ordered Sn₀.₅Ge₀.₅Te₀.₅Se₁.₅, nanosheet
functional: DFT-PBEsol
remark: doubtful
work function Φ: 5.48 eV

LuNi2B2C (space group I4/mmm), (100) surface, 6.8 Å film
functional: WC
work function Φ: 4.39 eV